DFT results

dried a-SiO2 substrate with strained Si exposed at the surface and free OH at 1.4 groups/nm², MoCl5 adsorbed on a full inhibitor layer of aniline (bound by aniline → C6H6N* + H*; 1.4 per nm²), less one molecule per cell,, 1.45 nm² periodic slab model | r²SCAN+rVV10 (remark: one patch of a glass that a learned potential made; the slab has a lower form) | minimum Cl(molecule)–H(surface) distance 2.30 Å | minimum Cl(molecule)–Si(surface) distance 2.24 Å | precursor Mo height above the top non-hydrogen atom of the undisturbed layer 0.5 Å | Bader charge of the adsorbate -0.61 e
amorphous Si3N4 with 4.3 NH2 and 4.3 NH per nm², MoCl5 adsorbed on a full inhibitor layer of CF3COOH (bound by CF3COOH + NH2* → C2O2F3* + NH3; 3.4 per nm²), 1.16 nm² cell | r²SCAN+rVV10 (remark: one patch of a glass that a learned potential made; the slab has a lower form) | minimum Cl(molecule)–H(surface) distance 2.67 Å | precursor Mo height above the top non-hydrogen atom of the undisturbed layer -0.2 Å | Bader charge of the adsorbate 0.04 e
amorphous HfO2 film surface with an areal OH density of 6.7/nm², dichlorobis(cyclopentadienyl)hafnium adsorbed on a full inhibitor layer of bis(dimethylamino)dimethylsilane (bound by SiMe2(NMe2)2 + H* → SiC4H12N* + C2H7N; 1.7 per nm²), less one molecule per cell,, 1.19 nm² periodic slab model | r²SCAN+rVV10 (remark: one patch of a glass that a learned potential made) | minimum Cl(molecule)–H(surface) distance 2.26 Å | precursor Hf height above the top non-hydrogen atom of the undisturbed layer -1.2 Å | Bader charge of the adsorbate 0.00 e
amorphous Al2O3 with 7.2 OH per nm², HfCl4 adsorbed on a full inhibitor layer of (dimethylamino)trimethylsilane (bound by SiMe3(NMe2) + H* → SiC3H9* + C2H7N; 2.7 per nm²), less one molecule per cell,, 1.11 nm² cell | r²SCAN+rVV10 (remark: one patch of a glass that a learned potential made; the slab has a lower form) | minimum Cl(molecule)–H(surface) distance 2.12 Å | minimum Hf(molecule)–O(surface) distance 2.18 Å | precursor Hf height above the top non-hydrogen atom of the undisturbed layer -1.3 Å | Bader charge of the adsorbate -0.06 e